{"formula": "C2 N1 Zr3", "sg": "No. 164", "xc": "DFT-r2SCAN", "bulk modulus [GPa]": 240}
{"formula": "Ir2 Ni2 Rh7", "sg": "No. 2", "xc": "DFT-r2SCAN", "bulk modulus [GPa]": 276}
{"formula": "Nd1 Ni4 Si1", "sg": "No. 65", "xc": "DFT-r2SCAN", "bulk modulus [GPa]": 159}
{"formula": "Pd8SiSb2", "sg": "C2/m", "xc": "DFT-r2SCAN", "bulk modulus [GPa]": 153}